Formula & Space group & Case & Method & Remark & Result \\
\hline
monoclinic SnSi2Ge3 & P2_1, #4 & point defect Sn_Si⁰ (site 2 of 2), vs. pure elements, 24 atoms/cell & PET-OMat-S (machine-learned potential) & - & formation enthalpy 0.19 eV \\
orthorhombic Fr4RbBr5 & Immm, #71 & (100)-oriented surface, 7.7 Å slab & HSEsol & doubtful: it includes the strain energy of another functional's geometry & surface energy per unit area 0.18 J m-2 \\
Pd3AgCu2 & P-3m1 & - & HSE06 & - & computed energy gap 0.00 eV \\
tetragonal Rb4OBr2 & I4/mmm, #139 & (100)-oriented surface, 8.1 Å slab & PBEsol & - & ionization energy 2.25 eV \\
trigonal GeTe & P3m1, #156 & two-dimensional crystal, 2-layer-thick film & HSE06 & doubtful & ionization energy 5.28 eV \\
Li2RaGeSe4 & I-42m & (100) surface, 7.0 Å film & N12-SX & - & computed E_g (direct) 3.088 eV \\
MgZn2SSe2 & I-4m2 & neutral S-on-Mg antisite, 54-atom cell, from the pure elements & PET-MAD-S 1.6+D3(BJ) (machine-learned potential) & - & formation enthalpy 4.79 eV \\
orthorhombic MgOsO4 & Cmmm, #65 & - & SevenNet-0+D3(BJ) (machine-learned potential) & - & shear modulus (VRH average) 59.58 GPa; Hill-averaged Young's modulus 155.9 GPa; ν (Hill average) 0.308; isotropic aggregate V_P 5.530 km s⁻¹; transverse sound velocity v_t of the polycrystalline aggregate 2.912 km s⁻¹; Debye characteristic temperature from elastic data 436.3 K \\
orthorhombic FePt & Pmma, #51 & point defect V_Pt⁰, 32-atom supercell, Fe-rich conditions & PBEsol & - & formation enthalpy 2.07 eV \\
monoclinic Sc5GeTe5 & C2/m, #12 & (100)-oriented surface, 6.0 Å slab & LDA & doubtful: it includes the strain energy of another functional's geometry & surface energy per unit area 1.19 J m-2 \\
monoclinic Fe2Co3Pt4 & C2/m, #12 & - & EV93 & - & electronic density of states near the Fermi level (within about 0.2 eV) 0.831 states/eV per atom; spin polarisation of the electronic states near the Fermi level -57.26 %; maximum local spin moment 3.009 μ_B \\
monoclinic ordered In0.5Al0.5Cl3 & C2, #5 & two-dimensional crystal, 2-layer-thick film & HSE06+D3 & - & ionization energy 8.92 eV \\